DFT results

At the DFT-r2SCAN level, Zr3TiBi2P2 in P3m1, no. 156 shows a density of 7.850 g/cc, an avg. NN distance rNN of 2.663 Å, a lattice constant a of 3.823 Å, a unit-cell edge length c of 13.40 Å and an average Zr-site bond length (3 nearest neighbors) of 2.596 Å.
According to DFT-r2SCAN, ordered SnS0.5Se0.5 in I4_1/amd, no. 141 has a density of 5.582 g/cc, an avg. NN distance rNN of 2.901 Å, a lattice constant a of 5.924 Å, a unit-cell edge length c of 11.81 Å and an average Sn-site bond length (6 nearest neighbors) of 2.960 Å.